## a 6-atom Ru cluster on graphene, lowest heaped or upright form
r²SCAN+rVV10 results
shortest Ru-Ru distance in the cluster: 2.42 Å
nearest-neighbour distance to surface C: 2.23 Å
Bader net charge on the supported cluster (positive = electron-deficient): 0.77 e
Σm_Hirshfeld over the cluster atoms (spin only): 7.0 Bohr magnetons
E_adh, frozen free-cluster reference (positive = bound): 2.93 eV

## zero-bias (short-circuit) FE-ZrO2(001) (Pca2_1) capacitor with two NiO2-terminated LaNiO3(001) contacts, 8 cation planes thick, cubic perovskite LaNiO3 strained to fit the film, abrupt single-domain model, polarization counted from cubic fluorite
PBEsol with a finer k-mesh on r²SCAN+rVV10 geometries results
remark: the same calculation in r2SCAN+rVV10 missed its lab check; the electrode is strained by up to 5.7%; an electrode reconstructed; carriers spilled into the film in r2SCAN+rVV10, so barriers and fields reflect a pinned band edge, not the interface; includes any change in the interface's bonding
electron barrier change ΔΦ_n upon polarization switching (away from the electrode minus toward it): 0.23 eV

## hexagonal Hf (hafnium) (space group P6_3/mmc, No. 194), substitutional Sc solute on the Hf site at the (0001) deformation fault (I2)
r2SCAN results
remark: this method missed its lab check
change in fault energy per 1% of sites, estimated for a dilute random solid solution: 5.6 mJ/m²

## cubic TiN (titanium nitride) (space group Fm-3m, No. 225), square-microfaceted, densely packed step (type A) on the (111) surface, terminated by N atoms,, unreconstructed single-layer step, vicinal (113) surface, terrace width 4.3 Å, second most stable edge termination in PBEsol at mid-range chemical potentials, lowest-coordinated atom Ti (CN 3), deficit of 1.3 N atoms per period relative to bulk and terraces
LDA on rescaled PBEsol geometries results
remark: such dipoles came out smaller than the few measured ones
step dipole per period along the edge (positive values lower the work function): 1.435 D

## CH3CH2CH2CH(ads) → CH3CH2CH2C(ads) + H(ads) on the W(110) surface
rev-vdW-DF2 results
C-H bond length in the transition state (breaking bond): 1.43 Å
ν_imag of the transition state (magnitude, slab frozen): 684 cm-1
net adsorbate charge at the transition state from Bader analysis: -0.94 e
zero-point vibrational energy correction to the forward reaction barrier: -0.06 eV

## reaction Ti(CH3CH(CH2)CH3)(N(CH3)2)2Cl* → Ti(CH3C(CH2)CH3)(N(CH3)2)2Cl* + H* on Al-terminated γ-TiAl(110)
harmonic transition-state theory on rev-vdW-DF2 results
remark: this method missed its lab check on barriers; further bonds break past the saddle
log10 of the rate constant of the forward reaction in s⁻¹ at 200 °C: 1.7
log10 of the rate constant of the forward reaction in s⁻¹ at 300 °C: 3.8
log10 of the rate constant of the forward reaction in s⁻¹ at 400 °C: 5.2
lg(k_rev/s⁻¹) at 300 °C, site-normalised, unit coverages: 3.5

## diamond cubic silicon (space group Fd-3m, No. 227), (Pt_Si–As_Si) defect complex, charge -1, spin 1, about C3v symmetry, nucleus: Si with 4 Si at 2.36 Å, 7.69 Å from the atom with the most spin, mean of 6 alike
PBEsol on HSE06 geometries results
remark: the ground state is unsure; sensitive to the k-mesh
spin-up minus spin-down electron count in the atom's Voronoi cell: 0.016 electrons

## thiophene adsorbed on hydroxylated α-Al2O3(0001), with 15.3 bridging OH per nm², 0.73 intact molecules per nm²
r²SCAN+rVV10 results
E_def,surf: 0.02 eV
energy cost of distorting the adsorbate from its free geometry to its adsorbed geometry: 0.00 eV
interaction energy (E_int) of the distorted fragments, adsorbate and surface: -0.51 eV
change in nonlocal dispersion energy on adsorption: -0.29 eV

## amorphous In-Ga-Zn-O (In:Ga:Zn = 1:1:2), O atom (bonded to 1 Ga and 2 Zn; 2.68 Å from the defect) at an O vacancy holding one H (charge -1; as H on metal; the missing O was bonded to 1 In, 1 Ga and 2 Zn; nearest metals Zn at 2.0 Å, Ga at 2.0 Å, In at 2.1 Å, Zn at 2.3 Å and Zn at 3.4 Å)
r2SCAN results
remark: such values missed their lab check; a learned potential made the glass; it may ionize in a larger cell; metals trap two of the electrons, and in HSE06 such forms are almost never as stable as charge +1
nuclear quadrupole coupling constant C_Q of ¹⁷O: 3.83 MHz
quadrupole asymmetry parameter η: 0.15

## anatase titanium dioxide (space group I4_1/amd, No. 141), (V_O–Al_Ti) defect complex, most stable configuration of each charge state
HSE06 results
remark: the supercell may bias an open shell's anisotropy; not checked against measurements
sensitivity of the defect formation energy to biaxial tensile strain in the (001) plane, charge state +2, electron chemical potential at the VBM: -27 meV/%
lowest slope of formation energy vs. tensile strain among defect orientations, uniaxial stress along [100], charge +2, Fermi level at the valence band maximum: -85 meV/%
max. dE_f/dε over orientations (uniaxial stress ∥ [100], tensile ε > 0, q = +2, E_F = E_VBM): 64 meV/%

## the transition state of the gas-phase protolysis Cu(acac)2 + N2H4 → Cu(NH2NH)(acac) + Hacac, doublet path; Hacac: acetylacetone (enol), acac: acetylacetonate
ωB97X-D3(BJ) results
imaginary frequency magnitude: 399 cm-1
overall charge on the first reactant's atoms by Hirshfeld (stockholder) partitioning: -0.12 e
integrated spin density on the atoms of reactant 1: 0.66

## a 3-atom Pt cluster on bare TaC(100), lowest flat-lying form
r²SCAN+rVV10 results
shortest Pt-Pt distance in the cluster: 2.64 Å
nearest-neighbour distance to surface C: 1.98 Å
Bader net charge on the supported cluster (positive = electron-deficient): -1.42 e
Σm_Hirshfeld over the cluster atoms (spin only): 0.0 Bohr magnetons
E_adh, frozen free-cluster reference (positive = bound): 11.26 eV